With PBEsol+DMFT, we obtain for Co4Rh (I4/m) (+2% biaxial strain in the (001) plane, other dimensions held) a highest long-lived on-site d-electron moment in the paramagnetic (PM) phase of 1.021 Bohr magnetons, a largest instantaneous d-shell magnetic moment of 1.721 Bohr magnetons and a quasiparticle mass enhancement factor m*/mb of 2.727.
With PBEsol, we obtain for Fe2CoGe (No. 123) a c13 of 160.8 GPa, a c33 of 312.8 GPa and a c44 of 80.13 GPa.
Calculations on MgCd2Zn2O5 (R3m) with vdW-DF2 yield a calculated electronic band gap of 0.39 eV.
With SG4, we obtain for WC-type RuB (-2% biaxial strain in the (10-10) plane) (remark: without LO-TO splitting) a highest-frequency Γ mode without LO–TO splitting of 608 cm-1.
With PET-MAD-S 1.6 (machine-learned potential), we obtain for HfTiSi (No. 139) a V/N of 17.1 Å^3/atom.
Calculations on RbCu2VS4 (Ama2) (+2.25% shear strain between [100] and [010]) with MACE-MPA-0 (machine-learned potential) (remark: without LO-TO splitting) yield a highest-frequency Γ mode without LO–TO splitting of 438 cm-1.
With EAM (force field), we obtain for TiPd7 (No. 139) (-1.2% biaxial strain in the (100) plane) an E(ε) − E(0) of 1.620 meV atom⁻¹ and a half-trace of the in-plane stress tensor (compression negative) of -1.493 GPa.
Calculations on CaYB4 (P6/mmm) with PET-OMat-S (machine-learned potential) yield a ΔHf of -0.35 eV atom⁻¹.
Calculations on CaZnGa2 (No. 166) with r2SCAN+D3(BJ)+SOC yield a V/N of 20.4 Å^3/atom.
With PBEsol, we obtain for ZrTiLiIn (P4mm) a V/N of 18.3 Å^3/atom.
Calculations on Pt2CuAl (No. 139) with PET-OMat-S (machine-learned potential) yield a softest optical mode frequency at q = 0 (negative if unstable) of 87.61 cm-1.
Calculations on Ru3Zn2Si (No. 65) with SevenNet-l3i5 (machine-learned potential) (remark: without LO-TO splitting) yield a highest-frequency Γ mode without LO–TO splitting of 306 cm-1.